Computed values

HSE06 hybrid DFT run on β-Ga2O3 [C2/m], Ca on Ga's site next to a vacancy of O, on the O site with 3 Ga neighbours at a mean 1.91 Å and the Ga site with 6 O neighbours at a mean 2.00 Å, net spin 0 μB at charge +1 and 1 μB at charge 0 (remark: one charge is never the lowest (negative U); from an extrapolated curve; such values missed their lab check) finished: relaxation energy in charge state 0, from the equilibrium geometry of charge state +1 = 2.28 eV
r2SCAN+rVV10 run on adatom of Ni on the Se face of free-standing Janus 2H-MoSSe monolayer finished: equilibrium charge state at midgap = 0.00 e
r2SCAN on HSE06 geometries run on silicon, substitutional B adjacent to substitutional Se (B_Si–Se_Si), charge 0, spin 1/2, about Cs symmetry, nucleus: Si with 3 Si at 2.34 to 2.35 Å and 1 Se at 2.53 Å, with the most spin, mean of 2 alike (remark: probably depends on the cell's size) finished: spin density integrated over the atom's Voronoi cell = 0.112 electrons
r2SCAN on r2SCAN+rVV10 geometries run on adsorbate-free Cu (111) facet, adsorbed product of the step InMe3 → InMe2* + Me*, coverage 1.14 per nm² (remark: the product may have lower forms) finished: WF after adsorption = 4.38 eV
r2SCAN meta-GGA run on C interstitial defect in the vicinity of the nitrided SiO2/4H-SiC{0001} polar-face interface, 2.2 Å into the amorphous SiO2 from interface 2, the C face, (000-1), of 4H-SiC against nitrided SiO2, bonded to 1 O + 1 Si at charge +2, bonded to 1 O + 2 Si at charge -2 (remark: one site in one model; includes a wider rearrangement of the stack; its rebonding leaves an atom further out short of a bond; the defect moves or rebonds away from this site; not converged with the cell's size; the same calculation in HSE06 missed its lab check) finished: disproportionation energy U_eff for 2 D^q → D^(q+1) + D^(q−1), q = 0 = 2.54 eV, disproportionation energy U_eff for 2 D^q → D^(q+1) + D^(q−1), q = -1 = 0.06 eV
r2SCAN molecular dynamics run on amorphous HfO2 with 6.7 OH per nm², then with OH replaced by Br at 0.8 per nm², recoil ejection of Br from the surface, kick along the outward normal to the Br atom, which has 1 Br-Hf bond to the surface and is outermost, 1.19 nm² cell at 0 K, one trajectory after a recoil of 5.808 eV (remark: a learned potential made the glass) finished: atomic-sphere magnetic moment of the Br at t = 14.8 fs = 0.00 Bohr magnetons, atomic-sphere magnetic moment of the Br at t = 28.3 fs = 0.00 Bohr magnetons, atomic-sphere magnetic moment of the Br at t = 44.8 fs = 0.00 Bohr magnetons, atomic-sphere magnetic moment of the Br at t = 61.3 fs = 0.00 Bohr magnetons, atomic-sphere magnetic moment of the Br at t = 79.3 fs = 0.00 Bohr magnetons
RPBE on rescaled rev-vdW-DF2 geometries run on atomic N adsorbed as a layer on the Al- and Rh-terminated (110) face of RhAl, 5.3 N atoms/nm² (remark: the same calculation in rev-vdW-DF2 missed its lab check on pure metals; metastable, as a structure with two adatoms bonded lies lower) finished: mean adsorption energy per N atom, N taken from gaseous NH3 minus 3/2 H2, negative if exothermic = 1.48 eV
r2SCAN+rVV10 run on one Hf atom on free-standing monolayer 1T-HfSe2 with two Se vacancies, one in each face and as close as they can be, where it lands (remark: the spin state depends on the k-mesh) finished: site-projected moment of Hf (Hirshfeld scheme) = 0.17 Bohr magnetons, total magnetic moment = 2 Bohr magnetons
rev-vdW-DF2 run on bare tetragonal SrTiO3(001), SrO-ended, ordered monolayer of the phosphonic acid C4H11O3P (R-PO(OH)2 → RPO3H* + H*, R = butyl, H* on a surface anion), 2.2 molecules per nm², 2 per cell (remark: not checked against measurements; protons moved, so the layer isn't quite the equation's product; includes a rearrangement of the surface) finished: energy change per molecule on reaction of the gas with the uncoated surface (negative if energy is released) = -3.66 eV, SAM formation energy per area vs the unfunctionalized surface and gas-phase precursor (favorable when negative) = -8.1 eV/nm²
ωB97M-V/SMD//B3LYP-D4 run on Ge-O bond-breaking reaction in wet etching of Ge silicate by aqueous H3PO4 (cluster model GeF3-OSi(OH)3), 3 further explicit waters, etchant at 1 mol/L, associative path (remark: this method missed its lab check; in ωB97M-V/SMD it lies below a neighboring minimum, so is no barrier from that side) finished: relative Gibbs energy of TS4 (hydrogen transfer, 25 °C, separated reactants taken as zero) = -41.2 kJ/mol, free energy of the fifth transition state (hydrogen transfer) with respect to the isolated reactants at 25 °C = -34.7 kJ/mol
DFT (PBEsol) run on ZrO2 (Pca2₁), (011) film at +2% biaxial strain, uniform polarization reversal with the polar and spacer layers swapping roles (remark: the same calculation in r2SCAN+rVV10 missed its lab check; real films switch at far lower fields) finished: intrinsic switching field from the maximum slope of the energy path, forward = 10.0 MV/cm, intrinsic coercive field for backward switching, from the steepest slope of the energy path = 9.7 MV/cm
r2SCAN ΔSCF on r2SCAN+rVV10 geometries run on Ge(100)-p(2×2) (clean, buckled dimers), C atom (bonded to 3 H and Al; one of 2 alike) of intact adsorbed AlMe3, coverage 0.78 per nm² (remark: not checked against measurements; at best metastable, as a reacted form is lower) finished: C 1s CLS (reference: C bonded to 3 H and Al in TMAl gas) = -1.17 eV, ΔBE_initial(C 1s) vs. C bonded to 3 H and Al in AlMe3(g) = 0.92 eV, C 1s CLS final-state contribution (ref. C bonded to 3 H and Al, gaseous TMA) = -2.09 eV
ωB97M-V without VV10//ωB97X-D3(BJ) run on gaseous YCl2(NMe2), name: dichloro(dimethylamido)yttrium (remark: not checked against measurements) finished: mean static electronic polarisability = 15.1 Å^3
LAK on r2SCAN geometries run on amorphous InGaZnO4 (cooled at 3 K/ps), O atom (bonded to 1 In, 1 Ga and 2 Zn; 2.64 Å from the defect) at an O vacancy with one H 3.6 Å away (charge -1; as H on metal; the missing O was bonded to 2 In and 1 Zn; the metals nearest to the vacant site are Zn at 1.4 Å, Ga at 1.5 Å, In at 2.4 Å, Zn at 2.9 Å and Zn at 3.5 Å) (remark: such values missed their lab check; a learned potential made the glass; metals trap two of the electrons, and in HSE06 such forms are almost never as stable as charge +1) finished: ¹⁷O quadrupole coupling C_Q (eQV_zz/h) = 2.28 MHz
r2SCAN+rVV10 run on rearranged form of bare β-Si3N4(0001), after adsorbing 4.7 HF per nm², reaction HF(g) → HF(surface, split or whole), 1.50 nm² cell (remark: not checked against measurements; a rebuilt layer, which a real surface needn't reach; its edge-sharing tetrahedra may be unusually reactive) finished: mean reaction energy between zero coverage and this coverage = -4.14 eV, mean ΔE_rxn from 2.7 nm⁻² up to this coverage = -4.11 eV
DD-RSH-CAM run on ordered Mg0.5Zn0.5Se [P-4m2], C replacing Mg (C_Mg), an ordered alloy finished: d_min(C–Se), q = -2 = 1.81 angstrom, magnitude of the C displacement from its lattice site for defect charge -2 = 3.01 angstrom
ωB97X-D3(BJ) run on gas-phase conversion of TiF4 to Ti(PH2)F3 via protonolysis by PH3 with release of HF finished: length of the reacting Ti–F bond in the first reactant = 1.74 angstrom, Mayer bond order of the reacting Ti-F bond in the first reactant = 0.98, Hirshfeld charge of Ti in the first reactant = 0.84 e, R_H–P (reacting bond in reactant 2) = 1.42 angstrom, second-reactant Mayer bond order for the H–P bond that undergoes reaction = 0.98
r2SCAN meta-GGA run on amorphous indium-zinc oxide (1:2 In:Zn), In atom (bonded to 6 O at 2.15 to 2.48 Å), defect-free, quenched sample 5 (remark: such values missed their lab check, which had only other elements; a learned potential made the glass) finished: quadrupole coupling constant C_Q of ¹¹⁵In = 251 MHz, ηQ = 0.45
r2SCAN+rVV10 run on H-covered GaN(0001)-2×2 with N adatoms, reaction SiH2Cl2(g) + H* → SiH2Cl* + HCl(g) (exchange with a surface group; the molecule's Cl atom bonds to the surface group's H atom, and the rest of the molecule stays on the surface) at a surface N adatom, 1.05 nm² cell (remark: the saddle covers only a later part of the step; the saddle may be that of another motion) finished: transition-state Bader charge of the reacting N atom = -1.95 e, transition-state Bader charge of the reacting H atom = 0.34 e, transition-state Bader charge of the reacting Si atom = 2.91 e, transition-state Bader charge of the reacting Cl atom = -0.37 e
HSE06 on r2SCAN geometries run on S-doped 4H-SiC (P6₃mc, 3.0×10²¹ cm⁻³, 6.25% of C sites substituted), periodic array of neutral dopants, site beside 4 Si (hexagonal), at the undoped r2SCAN lattice, site symmetry 3m, no spin-orbit coupling (remark: not checked against measurements; the structure may be peculiar to so small a cell; another form is close in energy, and other methods may prefer it) finished: computed center of gravity of the in-gap impurity band relative to the valence-band maximum = 1.43 eV, computed bottom of the impurity band in the band gap, measured from the valence band maximum = 0.28 eV, computed upper limit of the impurity-induced band of gap states above the valence band maximum (VBM) = 2.04 eV, in-gap impurity band (IB) occupancy = 100 %, S contribution to the impurity band in the band gap = 8 %, weight on the first coordination shell of S of the impurity band (IB) within the bandgap = 39 %
RPBE run on C diffusion along the (20-21)[1-210] symmetric tilt grain boundary in hcp Ru (remark: the same calculation in r2SCAN missed its lab check) finished: C interstitial migration barrier along [1-210] = 0.84 eV, C interstitial migration barrier along [10-1-4] = 2.40 eV
rev-vdW-DF2 run on HI(ads) on CO-precovered Rh(111) with a CO areal density of 9.9 × 10^14 cm⁻², 1.01 nm² cell (remark: the layer rearranges into a higher form than its reference, and a lower one may exist) finished: q_ads (Bader) = 0.37 e, ΔWF on adsorption = -0.38 eV, highest unscaled harmonic adsorbate frequency ω_max = 2011 cm^-1
HISS run on V_O near the SiO2/relaxed Si0.25Ge0.75(001) interface, 1.6 Å into the amorphous SiO2 from interface 2, at a site bonded to 2 Si (remark: one site in one model; shallow levels aren't counted) finished: defect charge q stable over the whole Si0.25Ge0.75 bandgap = 0.00 e
RPBE on r2SCAN geometries run on RuTi [Pm-3m], La diffusing by the vacancy mechanism, on Ti's site, paired with a vacancy of Ti, rich limits set by the pure elements or spontaneous vacancies, ignoring other compounds (remark: the same calculation in r2SCAN missed its lab check; an upper bound; diffusion in real samples may be far faster) finished: diffusion activation energy at the equilibrium vacancy concentration under Ru-rich conditions = 3.91 eV, diffusion activation energy at the equilibrium vacancy concentration under Ti-rich conditions = 5.40 eV
r2SCAN meta-GGA run on oxygen interstitial defect in a-In-Zn-O, In/Zn = 1/3, at a site where it rests at charge 0 as a peroxide ion, with O bonded to Zn at 1.98 Å, Zn at 2.04 Å, Zn at 2.42 Å, and O bonded to Zn at 1.98 Å, Zn at 2.04 Å (remark: a learned potential made the glass; not checked against measurements, and a related check on crystals missed; the RPA puts such levels lower in energy; one site in one model; includes a lasting rearrangement of the glass) finished: (0/-2) charge transition level below the CBM = 0.44 eV
r2SCAN+rVV10 run on a free-standing (001) film of 10 cation layers cut from rutile (P42/mnm) TiO2, 2×2 cell, with 3 × (O added as a peroxide) on each face per 84 Å² cell (remark: not checked against measurements) finished: surface energy γ (mean of both faces, relative to the crystal and free O2 at 0 K) = 1.83 J/m2, adsorption energy per O atom as peroxide, relative to the bare film and O2 (negative if favorable) = 0.289 eV, magnitude of the vacuum-level offset between the two faces = 0.01 eV, ionisation energy minus that of the adsorbate-free film (taken from the bulk valence band edge, mean of both sides) = 1.10 eV
HSE06 at r2SCAN's lattice run on tetragonal stannous oxide, K replacing Sn adjacent to H at an interstitial site (K_Sn–H_i), charge 0, C1 but nearly Cs symmetry, local vibrational mode: the highest of 3, mainly a stretch of O-H (remark: the structure may be metastable in r2SCAN) finished: ν_harm = 3489 cm^-1
RPBE//r2SCAN+rVV10 run on AlOF in the amorphous phase, ligand transfer F* + AlH(CH3)2 → H* + AlF(CH3)2, which hands H to a top Al atom (originally bonded to 4 F and 2 O), 1.39 nm² cell (remark: not checked against measurements; one site of one small amorphous model; the ligand ends on another atom; the starting site has a lower form) finished: reaction energy from the separated reactants to the separated products = -0.08 eV, energy change on desorption of the gaseous product = 0.49 eV
RPBE + harmonic transition-state theory on rescaled r2SCAN geometries and vibrations run on Nb2N [P-31m], O migration by the interstitial mechanism, in the fastest direction, within the (001) plane (remark: not checked against measurements) finished: log10 of the diffusion coefficient in m²/s at 100 °C = -27.3, log10 of the diffusion coefficient in m²/s at 400 °C = -17.8, log10 of the diffusion coefficient in m²/s at 800 °C = -13.4, diffusion activation energy Q (from the slope of the Arrhenius plot at 400 °C) = 1.57 eV, log10 D0 (D0 in m²/s, T = 400 °C) = -6.0
r2SCAN+rVV10 on rev-vdW-DF2 geometries run on uncovered (10-10) surface of hexagonal wurtzite-type ZnO, ordered monolayer of the phosphonic acid C6H6F9O3P (R-PO(OH)2 → RPO3H* + H*, R = 1H,1H,2H,2H-perfluorohexyl, H* on a surface anion), 1.99 molecules per nm², 1 per cell (remark: not checked against measurements) finished: energy change per molecule on reaction of the gas with the uncoated surface (negative if energy is released) = -4.14 eV
optB88-vdW//rev-vdW-DF2 run on H transfer from adsorbed SiHI2 to the Si/Ti-terminated C54-TiSi2(131) surface (unit cell with a < b < c) to give SiI2* and H* (remark: not checked against measurements) finished: reaction energy with each species adsorbed separately = 0.47 eV
HSE06 hybrid DFT run on corundum (aluminium oxide), N replacing O adjacent to Zr replacing Al (N_O–Zr_Al), charge +1, spin 1/2, about C1 symmetry, nucleus: O with 4 Al at 1.87 to 2.00 Å, 2.73 Å from the atom with the most spin finished: ¹⁷O principal hyperfine coupling constant (smallest in magnitude) = -1.03 MHz, ¹⁷O principal hyperfine coupling constant (middle by magnitude) = -1.05 MHz, largest-magnitude principal value of the ¹⁷O hyperfine tensor = -11.2 MHz, core correction A1c to the ¹⁷O Fermi-contact hyperfine coupling = 2.49 MHz